Calculated properties

hexagonal pentatitanium trisilicide, Re_Si, 1 out of 12; r2SCAN+D3(BJ)-ATM; substitution energy 2.52 eV
Hg4BeTe5, (010) surface slab, ≈9-Å-thick layer with the outermost Te substituted by S, indices in the ordered crystal's lattice basis; r²SCAN; electron affinity 4.72 eV
La2ZnCrO6 [R-3], (11-20) surface, 8.3 Å film; r²SCAN; magnetic moment 0.20 μB/atom
β-H2CoO2; HSE06 (remark: doubtful: the run may have ended in a false, metastable or unconverged electronic or spin state); calculated band gap 0.00 eV
Cu2Au4Sr3 [#12]; LDA; density of states within about 0.4 eV of the Fermi level 0.385 states/eV per atom
zinc peroxide [#205], Re_Zn, 1 out of 8; WC; net spin moment of the cell 7 μB; largest spin moment on one atom 0.714 μB
PtSn2S6 [#148], nanosheet, 1L; evGW0@r2SCAN; calculated band gap 4.13 eV
Co2Fe [#12], (110) surface plane, thickness t = 3.4 Å; PBEsol; mean distance to the nearest neighbour 2.250 Å; distance between the film's outermost nuclei 2.406 Å; shortest distance between two atoms 2.171 Å
SnCa4Te5 [#139], Sr_Ca (site 1 of 2), x_Sr = 12.5%; DD-r2SCANH; calculated widest gap near the Fermi level 1.253 eV; calculated gap between filled and empty levels 1.253 eV
ZnAuGe [#216], (110) surface plane, thickness t = 10.7 Å; LDA; density of states within about 0.2 eV of the Fermi level 0.280 states/eV per atom
Zr3HfN2 [#65], Sn_Hf, 1 out of 4; r²SCAN; substitution energy 3.00 eV
Pt3Co [#139], (100) surface plane, thickness t = 3.8 Å; WC (remark: doubtful: it includes the strain energy of another functional's geometry); surface energy 2.59 J/m2
Ti2Zr3Sb3 [#193], Nb_Ti, 1 out of 8; r²SCAN; substitution energy 0.49 eV
InAl2NAs2 [I-4m2], neutral N vacancy, 30-atom cell, from the pure elements; LDA (remark: doubtful: it includes the strain energy of another functional's geometry); formation energy 2.55 eV
Sn3TiS4Te4 [#8], I_Te (site 1 of 3), 1 out of 8; r²SCAN; lattice constant a 13.32 Å; lattice constant b 7.920 Å; lattice constant c 7.719 Å; mean distance from the doped site to its 3 nearest neighbours 3.051 Å; change in volume per atom 0.893 %
SnIn2Ag7 [#8]; PET-OMat-S (machine-learned potential); volume 19.6 Å³/atom
LaSO [Cmce], (110) surface, 10.7 Å film; r²SCAN; ionization potential 3.81 eV
Cu2Y3 [#65], (110) surface plane, thickness t = 4.2 Å; PBEsol; calculated band gap 0.00 eV
ScSrP, (100) surface slab, ≈10-Å-thick layer with the outermost Sc substituted by Zr, indices in the ordered crystal's lattice basis; EV93; density of states within about 0.2 eV of the Fermi level 0.961 states/eV per atom
K2C4N4IBr [C2/m]; PET-MAD-S 1.6 (machine-learned potential); formation energy -0.03 eV/atom
MgPt2Al [I4/mmm], (100) surface, 6.1 Å film; LDA; density of states within about 0.2 eV of the Fermi level 0.425 states/eV per atom
ZnS2C2O6F6 [#148], nanosheet, 2 monolayers; rVV10; electron affinity 2.42 eV
Pt4NiCo3Fe4 [#44]; PBEsol; calculated band gap 0.00 eV
Sn6V6Hf [#191], (10-11) surface plane, thickness t = 4.1 Å; optB88-vdW; density of states within about 0.2 eV of the Fermi level 1.001 states/eV per atom